Relaxed structures from a DFT study of Rh(cyclo[CCHCHCHCH])(C2H4)2 adsorbed on Rh(100)

They can include metastable forms and reference structures, such as a clean host or a free molecule. Learned potentials proposed many of the starting structures, and made any amorphous part.

A slab (C9H12Rh126), relaxed in rev-vdW-DF2 with the first 75 atoms held:
147
Lattice="13.4753 0 0 0 13.4753 0 0 0 25" pbc="T T F"
Rh 0 0 6
Rh 2.695 0 6
Rh 5.39 0 6
Rh 8.085 0 6
Rh 10.78 0 6
Rh 0 2.695 6
Rh 2.695 2.695 6
Rh 5.39 2.695 6
Rh 8.085 2.695 6
Rh 10.78 2.695 6
Rh 0 5.39 6
Rh 2.695 5.39 6
Rh 5.39 5.39 6
Rh 8.085 5.39 6
Rh 10.78 5.39 6
Rh 0 8.085 6
Rh 2.695 8.085 6
Rh 5.39 8.085 6
Rh 8.085 8.085 6
Rh 10.78 8.085 6
Rh 0 10.78 6
Rh 2.695 10.78 6
Rh 5.39 10.78 6
Rh 8.085 10.78 6
Rh 10.78 10.78 6
Rh 1.348 1.348 7.906
Rh 4.043 1.348 7.906
Rh 6.738 1.348 7.906
Rh 9.433 1.348 7.906
Rh 12.128 1.348 7.906
Rh 1.348 4.043 7.906
Rh 4.043 4.043 7.906
Rh 6.738 4.043 7.906
Rh 9.433 4.043 7.906
Rh 12.128 4.043 7.906
Rh 1.348 6.738 7.906
Rh 4.043 6.738 7.906
Rh 6.738 6.738 7.906
Rh 9.433 6.738 7.906
Rh 12.128 6.738 7.906
Rh 1.348 9.433 7.906
Rh 4.043 9.433 7.906
Rh 6.738 9.433 7.906
Rh 9.433 9.433 7.906
Rh 12.128 9.433 7.906
Rh 1.348 12.128 7.906
Rh 4.043 12.128 7.906
Rh 6.738 12.128 7.906
Rh 9.433 12.128 7.906
Rh 12.128 12.128 7.906
Rh 0 0 9.811
Rh 2.695 0 9.811
Rh 5.39 0 9.811
Rh 8.085 0 9.811
Rh 10.78 0 9.811
Rh 0 2.695 9.811
Rh 2.695 2.695 9.811
Rh 5.39 2.695 9.811
Rh 8.085 2.695 9.811
Rh 10.78 2.695 9.811
Rh 0 5.39 9.811
Rh 2.695 5.39 9.811
Rh 5.39 5.39 9.811
Rh 8.085 5.39 9.811
Rh 10.78 5.39 9.811
Rh 0 8.085 9.811
Rh 2.695 8.085 9.811
Rh 5.39 8.085 9.811
Rh 8.085 8.085 9.811
Rh 10.78 8.085 9.811
Rh 0 10.78 9.811
Rh 2.695 10.78 9.811
Rh 5.39 10.78 9.811
Rh 8.085 10.78 9.811
Rh 10.78 10.78 9.811
Rh 1.349 1.347 11.722
Rh 4.043 1.35 11.72
Rh 6.744 1.349 11.746
Rh 12.128 1.345 11.74
Rh 9.435 1.357 11.742
Rh 1.35 4.044 11.726
Rh 12.116 4.033 11.742
Rh 4.057 4.054 11.74
Rh 1.347 6.737 11.73
Rh 4.045 6.733 11.735
Rh 6.733 6.741 11.726
Rh 9.422 6.73 11.73
Rh 12.123 6.734 11.727
Rh 1.345 9.431 11.728
Rh 4.035 9.434 11.72
Rh 6.733 9.438 11.718
Rh 9.433 9.431 11.719
Rh 12.13 9.43 11.726
Rh 1.347 12.124 11.724
Rh 4.04 12.127 11.721
Rh 6.738 12.133 11.727
Rh 9.433 12.131 11.734
Rh 12.127 12.129 11.732
Rh 6.756 4.032 11.758
Rh 9.431 4.032 11.756
Rh 0.023 2.693 13.545
Rh 5.371 2.673 13.546
Rh 5.376 8.116 13.537
Rh 8.084 8.111 13.538
Rh 8.08 10.764 13.543
Rh 10.78 10.755 13.544
Rh 0.025 13.469 13.55
Rh 5.366 13.465 13.548
Rh 2.696 0.001 13.552
Rh 2.695 2.692 13.558
Rh 10.812 2.698 13.645
Rh 2.685 5.388 13.554
Rh 5.359 5.382 13.614
Rh 10.778 5.438 13.563
Rh 13.47 5.389 13.551
Rh 2.689 8.085 13.554
Rh 10.784 8.083 13.553
Rh 13.472 8.083 13.557
Rh 0.001 10.779 13.555
Rh 2.695 10.782 13.554
Rh 5.387 10.787 13.551
Rh 8.073 13.422 13.619
Rh 10.794 13.422 13.618
Rh 8.089 2.69 13.665
Rh 8.043 5.466 13.661
H 5.753 5.484 15.413
C 6.907 5.691 15.442
C 9.44 2.308 15.541
Rh 9.447 4.275 15.536
C 10.611 1.424 15.573
C 8.251 1.452 15.592
C 10.152 0.045 15.651
C 8.682 0.061 15.657
H 7.009 6.745 15.741
H 11.585 1.721 15.962
H 7.29 1.762 16.003
H 12.014 4.979 16.137
H 10.717 12.742 16.17
H 8.105 12.773 16.185
H 7.003 3.771 16.442
C 7.519 4.736 16.387
C 11.261 4.467 16.743
H 11.559 3.499 17.148
H 10.117 6.258 17.176
C 10.211 5.178 17.337
H 7.698 5.154 17.385
H 9.704 4.787 18.22

A slab (C9H12Rh126), relaxed in rev-vdW-DF2 with the first 75 atoms held:
147
Lattice="13.4753 0 0 0 13.4753 0 0 0 25" pbc="T T F"
Rh 0 0 6
Rh 2.695 0 6
Rh 5.39 0 6
Rh 8.085 0 6
Rh 10.78 0 6
Rh 0 2.695 6
Rh 2.695 2.695 6
Rh 5.39 2.695 6
Rh 8.085 2.695 6
Rh 10.78 2.695 6
Rh 0 5.39 6
Rh 2.695 5.39 6
Rh 5.39 5.39 6
Rh 8.085 5.39 6
Rh 10.78 5.39 6
Rh 0 8.085 6
Rh 2.695 8.085 6
Rh 5.39 8.085 6
Rh 8.085 8.085 6
Rh 10.78 8.085 6
Rh 0 10.78 6
Rh 2.695 10.78 6
Rh 5.39 10.78 6
Rh 8.085 10.78 6
Rh 10.78 10.78 6
Rh 1.348 1.348 7.906
Rh 4.043 1.348 7.906
Rh 6.738 1.348 7.906
Rh 9.433 1.348 7.906
Rh 12.128 1.348 7.906
Rh 1.348 4.043 7.906
Rh 4.043 4.043 7.906
Rh 6.738 4.043 7.906
Rh 9.433 4.043 7.906
Rh 12.128 4.043 7.906
Rh 1.348 6.738 7.906
Rh 4.043 6.738 7.906
Rh 6.738 6.738 7.906
Rh 9.433 6.738 7.906
Rh 12.128 6.738 7.906
Rh 1.348 9.433 7.906
Rh 4.043 9.433 7.906
Rh 6.738 9.433 7.906
Rh 9.433 9.433 7.906
Rh 12.128 9.433 7.906
Rh 1.348 12.128 7.906
Rh 4.043 12.128 7.906
Rh 6.738 12.128 7.906
Rh 9.433 12.128 7.906
Rh 12.128 12.128 7.906
Rh 0 0 9.811
Rh 2.695 0 9.811
Rh 5.39 0 9.811
Rh 8.085 0 9.811
Rh 10.78 0 9.811
Rh 0 2.695 9.811
Rh 2.695 2.695 9.811
Rh 5.39 2.695 9.811
Rh 8.085 2.695 9.811
Rh 10.78 2.695 9.811
Rh 0 5.39 9.811
Rh 2.695 5.39 9.811
Rh 5.39 5.39 9.811
Rh 8.085 5.39 9.811
Rh 10.78 5.39 9.811
Rh 0 8.085 9.811
Rh 2.695 8.085 9.811
Rh 5.39 8.085 9.811
Rh 8.085 8.085 9.811
Rh 10.78 8.085 9.811
Rh 0 10.78 9.811
Rh 2.695 10.78 9.811
Rh 5.39 10.78 9.811
Rh 8.085 10.78 9.811
Rh 10.78 10.78 9.811
Rh 1.344 1.346 11.728
Rh 4.042 1.35 11.727
Rh 6.737 1.341 11.732
Rh 9.444 1.352 11.741
Rh 12.122 1.36 11.748
Rh 1.345 4.043 11.728
Rh 4.042 4.044 11.729
Rh 6.722 4.033 11.711
Rh 9.453 4.036 11.701
Rh 1.347 6.737 11.726
Rh 4.053 6.737 11.738
Rh 12.116 6.725 11.743
Rh 6.738 6.772 11.733
Rh 9.429 6.77 11.742
Rh 1.349 9.433 11.726
Rh 4.039 9.431 11.733
Rh 9.428 9.43 11.743
Rh 12.133 9.431 11.721
Rh 1.349 12.13 11.73
Rh 4.041 12.13 11.724
Rh 6.746 12.118 11.736
Rh 9.431 12.126 11.726
Rh 12.132 12.137 11.72
Rh 12.121 4.037 11.756
Rh 6.731 9.429 11.754
Rh 5.373 2.692 13.545
Rh 8.118 5.369 13.474
Rh 10.806 8.109 13.542
Rh 10.814 10.798 13.534
Rh 2.697 0.002 13.556
Rh 5.389 0 13.557
Rh 8.083 0 13.55
Rh 13.474 0 13.558
Rh 0.019 2.692 13.561
Rh 2.691 2.694 13.559
Rh 8.079 2.711 13.583
Rh 0.024 5.393 13.555
Rh 2.698 5.387 13.556
Rh 5.369 5.37 13.585
Rh 0.006 8.087 13.557
Rh 2.683 8.085 13.556
Rh 5.358 8.072 13.593
Rh 0.005 10.779 13.553
Rh 2.693 10.78 13.556
Rh 5.369 10.793 13.551
Rh 8.083 10.838 13.616
Rh 10.78 13.464 13.556
Rh 10.756 2.7 13.656
Rh 10.802 5.422 13.672
Rh 8.051 8.099 13.779
C 8.485 9.419 15.417
C 8.451 3.548 15.524
C 8.399 5.035 15.457
Rh 6.751 6.309 15.49
H 8.159 10.517 15.504
C 9.872 3.146 15.633
C 9.795 5.502 15.633
C 10.668 4.363 15.724
H 9.523 9.309 15.751
C 7.487 8.501 15.925
H 10.048 6.495 16.009
H 7.673 2.989 16.06
H 11.673 4.385 16.144
H 6.505 8.935 16.13
H 10.159 2.234 16.165
H 5.317 4.261 16.54
H 4.241 6.522 16.485
H 7.855 7.807 16.713
C 5.813 5.115 17.011
C 5.202 6.383 16.988
H 5.452 7.135 17.743
H 6.545 4.863 17.783

A slab (C9H12Rh126), relaxed in rev-vdW-DF2 with the first 75 atoms held:
147
Lattice="13.4753 0 0 0 13.4753 0 0 0 25" pbc="T T F"
Rh 0 0 6
Rh 2.695 0 6
Rh 5.39 0 6
Rh 8.085 0 6
Rh 10.78 0 6
Rh 0 2.695 6
Rh 2.695 2.695 6
Rh 5.39 2.695 6
Rh 8.085 2.695 6
Rh 10.78 2.695 6
Rh 0 5.39 6
Rh 2.695 5.39 6
Rh 5.39 5.39 6
Rh 8.085 5.39 6
Rh 10.78 5.39 6
Rh 0 8.085 6
Rh 2.695 8.085 6
Rh 5.39 8.085 6
Rh 8.085 8.085 6
Rh 10.78 8.085 6
Rh 0 10.78 6
Rh 2.695 10.78 6
Rh 5.39 10.78 6
Rh 8.085 10.78 6
Rh 10.78 10.78 6
Rh 1.348 1.348 7.906
Rh 4.043 1.348 7.906
Rh 6.738 1.348 7.906
Rh 9.433 1.348 7.906
Rh 12.128 1.348 7.906
Rh 1.348 4.043 7.906
Rh 4.043 4.043 7.906
Rh 6.738 4.043 7.906
Rh 9.433 4.043 7.906
Rh 12.128 4.043 7.906
Rh 1.348 6.738 7.906
Rh 4.043 6.738 7.906
Rh 6.738 6.738 7.906
Rh 9.433 6.738 7.906
Rh 12.128 6.738 7.906
Rh 1.348 9.433 7.906
Rh 4.043 9.433 7.906
Rh 6.738 9.433 7.906
Rh 9.433 9.433 7.906
Rh 12.128 9.433 7.906
Rh 1.348 12.128 7.906
Rh 4.043 12.128 7.906
Rh 6.738 12.128 7.906
Rh 9.433 12.128 7.906
Rh 12.128 12.128 7.906
Rh 0 0 9.811
Rh 2.695 0 9.811
Rh 5.39 0 9.811
Rh 8.085 0 9.811
Rh 10.78 0 9.811
Rh 0 2.695 9.811
Rh 2.695 2.695 9.811
Rh 5.39 2.695 9.811
Rh 8.085 2.695 9.811
Rh 10.78 2.695 9.811
Rh 0 5.39 9.811
Rh 2.695 5.39 9.811
Rh 5.39 5.39 9.811
Rh 8.085 5.39 9.811
Rh 10.78 5.39 9.811
Rh 0 8.085 9.811
Rh 2.695 8.085 9.811
Rh 5.39 8.085 9.811
Rh 8.085 8.085 9.811
Rh 10.78 8.085 9.811
Rh 0 10.78 9.811
Rh 2.695 10.78 9.811
Rh 5.39 10.78 9.811
Rh 8.085 10.78 9.811
Rh 10.78 10.78 9.811
Rh 1.347 1.349 11.72
Rh 4.042 1.348 11.722
Rh 12.127 1.349 11.723
Rh 6.733 1.35 11.718
Rh 9.432 1.355 11.722
Rh 1.347 4.041 11.717
Rh 4.044 4.043 11.721
Rh 6.735 4.039 11.716
Rh 9.437 4.049 11.729
Rh 12.118 4.052 11.733
Rh 1.35 6.74 11.739
Rh 4.035 6.743 11.73
Rh 6.736 6.736 11.714
Rh 9.441 6.74 11.729
Rh 12.136 6.746 11.74
Rh 1.34 9.433 11.734
Rh 4.042 9.432 11.737
Rh 6.753 9.445 11.734
Rh 9.452 9.429 11.747
Rh 1.348 12.13 11.734
Rh 4.039 12.125 11.734
Rh 6.739 12.129 11.727
Rh 9.431 12.131 11.727
Rh 12.126 12.108 11.748
Rh 12.127 9.431 11.766
Rh 0.003 0.019 13.543
Rh 2.698 0.023 13.549
Rh 8.069 0.032 13.536
Rh 10.781 0.015 13.54
Rh 8.084 2.7 13.549
Rh 0.023 5.368 13.539
Rh 2.705 5.362 13.546
Rh 5.386 5.391 13.549
Rh 8.056 5.375 13.535
Rh 5.415 8.08 13.542
Rh 8.07 8.064 13.535
Rh 5.401 10.786 13.545
Rh 5.385 0.003 13.553
Rh 0.002 2.694 13.555
Rh 2.694 2.696 13.551
Rh 5.389 2.696 13.552
Rh 10.781 2.688 13.55
Rh 10.795 5.338 13.616
Rh 0.029 8.081 13.638
Rh 2.732 10.793 13.618
Rh 8.06 10.776 13.602
Rh 13.466 10.812 13.632
Rh 10.719 7.988 13.674
Rh 2.767 8.06 13.653
Rh 10.711 10.832 13.674
Rh 11.932 9.346 15.447
H 10.68 5.71 15.458
C 10.523 6.863 15.481
C 0.458 9.189 15.466
C 1.18 10.477 15.527
H 8.53 11.052 15.466
C 9.674 11.14 15.512
C 1.458 8.131 15.616
C 2.769 8.737 15.703
C 2.609 10.196 15.656
H 9.906 12.193 15.742
H 9.48 7.013 15.796
H 1.244 7.122 15.966
H 0.749 11.375 15.982
H 3.618 8.261 16.2
H 3.288 10.861 16.198
H 12.476 6.937 16.427
C 11.532 7.491 16.366
C 10.252 10.146 16.427
H 9.575 9.34 16.739
H 10.808 10.574 17.282
H 11.152 7.755 17.365

A slab (C9H12Rh126), relaxed in rev-vdW-DF2 with the first 75 atoms held:
147
Lattice="13.4753 0 0 0 13.4753 0 0 0 25" pbc="T T F"
Rh 0 0 6
Rh 2.695 0 6
Rh 5.39 0 6
Rh 8.085 0 6
Rh 10.78 0 6
Rh 0 2.695 6
Rh 2.695 2.695 6
Rh 5.39 2.695 6
Rh 8.085 2.695 6
Rh 10.78 2.695 6
Rh 0 5.39 6
Rh 2.695 5.39 6
Rh 5.39 5.39 6
Rh 8.085 5.39 6
Rh 10.78 5.39 6
Rh 0 8.085 6
Rh 2.695 8.085 6
Rh 5.39 8.085 6
Rh 8.085 8.085 6
Rh 10.78 8.085 6
Rh 0 10.78 6
Rh 2.695 10.78 6
Rh 5.39 10.78 6
Rh 8.085 10.78 6
Rh 10.78 10.78 6
Rh 1.348 1.348 7.906
Rh 4.043 1.348 7.906
Rh 6.738 1.348 7.906
Rh 9.433 1.348 7.906
Rh 12.128 1.348 7.906
Rh 1.348 4.043 7.906
Rh 4.043 4.043 7.906
Rh 6.738 4.043 7.906
Rh 9.433 4.043 7.906
Rh 12.128 4.043 7.906
Rh 1.348 6.738 7.906
Rh 4.043 6.738 7.906
Rh 6.738 6.738 7.906
Rh 9.433 6.738 7.906
Rh 12.128 6.738 7.906
Rh 1.348 9.433 7.906
Rh 4.043 9.433 7.906
Rh 6.738 9.433 7.906
Rh 9.433 9.433 7.906
Rh 12.128 9.433 7.906
Rh 1.348 12.128 7.906
Rh 4.043 12.128 7.906
Rh 6.738 12.128 7.906
Rh 9.433 12.128 7.906
Rh 12.128 12.128 7.906
Rh 0 0 9.811
Rh 2.695 0 9.811
Rh 5.39 0 9.811
Rh 8.085 0 9.811
Rh 10.78 0 9.811
Rh 0 2.695 9.811
Rh 2.695 2.695 9.811
Rh 5.39 2.695 9.811
Rh 8.085 2.695 9.811
Rh 10.78 2.695 9.811
Rh 0 5.39 9.811
Rh 2.695 5.39 9.811
Rh 5.39 5.39 9.811
Rh 8.085 5.39 9.811
Rh 10.78 5.39 9.811
Rh 0 8.085 9.811
Rh 2.695 8.085 9.811
Rh 5.39 8.085 9.811
Rh 8.085 8.085 9.811
Rh 10.78 8.085 9.811
Rh 0 10.78 9.811
Rh 2.695 10.78 9.811
Rh 5.39 10.78 9.811
Rh 8.085 10.78 9.811
Rh 10.78 10.78 9.811
Rh 1.355 1.336 11.749
Rh 4.035 1.343 11.75
Rh 9.434 1.344 11.729
Rh 12.132 1.349 11.728
Rh 6.736 1.352 11.738
Rh 1.347 4.032 11.724
Rh 4.054 4.049 11.741
Rh 6.734 4.05 11.738
Rh 9.435 4.04 11.725
Rh 12.129 4.04 11.73
Rh 1.34 6.737 11.723
Rh 4.038 6.734 11.725
Rh 6.745 6.748 11.748
Rh 9.434 6.739 11.735
Rh 12.126 6.737 11.728
Rh 1.355 9.444 11.743
Rh 4.036 9.408 11.73
Rh 6.75 9.416 11.715
Rh 9.429 9.424 11.737
Rh 12.129 9.432 11.728
Rh 4.024 12.133 11.704
Rh 6.755 12.136 11.712
Rh 9.431 12.12 11.735
Rh 12.131 12.128 11.727
Rh 1.355 12.133 11.757
Rh 8.101 0.002 13.549
Rh 2.673 5.378 13.546
Rh 8.11 5.379 13.549
Rh 2.677 8.052 13.54
Rh 5.362 10.792 13.475
Rh 10.785 -0.001 13.56
Rh 13.457 0.002 13.562
Rh 0.003 2.693 13.559
Rh 2.697 2.707 13.561
Rh 5.395 2.7 13.561
Rh 8.087 2.693 13.558
Rh 10.779 2.693 13.556
Rh 5.394 5.374 13.61
Rh 10.784 5.39 13.557
Rh 13.473 5.39 13.554
Rh 8.088 8.102 13.61
Rh 10.786 8.085 13.559
Rh 13.469 8.083 13.559
Rh 8.106 10.788 13.576
Rh 10.78 10.78 13.556
Rh 13.45 10.777 13.556
Rh 5.398 13.446 13.592
Rh 5.386 8.073 13.658
Rh 2.669 10.738 13.676
Rh 2.72 13.463 13.659
H 5.548 5.894 15.453
C 5.344 7.03 15.496
Rh 6.659 9.7 15.496
C 5.043 11.065 15.451
C 5.012 12.554 15.521
C 3.645 10.617 15.64
C 3.597 12.974 15.634
C 2.788 11.766 15.734
H 4.33 7.164 15.898
H 3.384 9.625 16.014
H 5.797 13.103 16.057
H 3.326 0.413 16.171
C 6.407 7.709 16.245
H 1.782 11.758 16.152
H 7.367 7.179 16.29
H 9.246 9.794 16.347
H 7.901 11.896 16.481
C 8.31 9.811 16.914
C 7.552 10.989 16.987
H 6.099 8.09 17.237
H 8.211 9.039 17.679
H 6.838 11.149 17.8
